Simulation summary

compound, system, functional, remark, shorter of the two reacting H-O distances at the TS [Å], larger reactive H-O separation at the transition state [Å], shorter of the two reacting Al-O distances at the TS [Å], larger reactive Al-O separation at the transition state [Å]
amorphous SiO2 with 4.1 OH/nm², "reaction O-H* + AlMe2(OiPr) → O-AlMe2* + iPrOH (AlMe2(OiPr) = isopropoxodimethylaluminium) at a full inhibitor layer of bis(dimethylamino)dimethylsilane (bound by SiMe2(NMe2)2 + H* → SiC4H12N* + C2H7N; 2.1 per nm²), less one molecule per cell,, in-plane cell area 1.45 nm²", r2SCAN+rVV10, one patch of a glass that a learned potential made; the reference layer relaxed to a lower form; the slab has a lower form, 1.09, 1.42, 1.81, 1.98